Simulation summary

| Formula | System | Method | Remark | Smallest-magnitude principal component of A(²⁷Al) [MHz] | Principal ²⁷Al hyperfine coupling of second-largest magnitude [MHz] | Largest-magnitude principal component of A(²⁷Al) [MHz] |
|---|---|---|---|---|---|---|
| 2H-AlN | carbon-yttrium pair (C_N–Y_Al), charge 0, spin 1/2, about C3v symmetry, nucleus: Al with 4 N at 1.90 to 1.92 Å, 2.73 Å from the atom with the most spin | HSE06 | the isotropic part lacks core polarization | -3.93 | -5.55 | -5.55 |